{"formula": "α-cristobalite SiO2(101) with 4.9 single silanols per nm²", "case": "etch step (*CH2)(*O)2SiF + H(g) → (*O)2SiF• + *CH3 (H• breaking the Si-C back bond, from the C side; CH2 in place of one of the site's O neighbours), 1.63 nm² cell", "xc": "HSE06-D3(BJ)//r²SCAN+rVV10", "remark": "not checked against measurements", "adsorption energy E_ads prior to reaction, with negative values for exothermic adsorption [eV]": -0.02}
{"formula": "hydroxyl-terminated α-Al2O3(0001), 15.3 bridging OH per nm²", "case": "reaction O-SiMe3* + H2O → O-H* + SiMe3(OH) (inhibitor's displacement; following O-H* + SiMe3(NMe2) → O-SiMe3* + HNMe2; the grafted Si is bonded to one O of the surface), 1.37 nm² cell", "xc": "rev-vdW-DF2//r²SCAN+rVV10", "remark": "not checked against measurements", "E_ads of the unreacted molecule (negative = bound) [eV]": -0.61, "E_rxn at the most stable site found (separated products vs. separated reactants) [eV]": 0.02}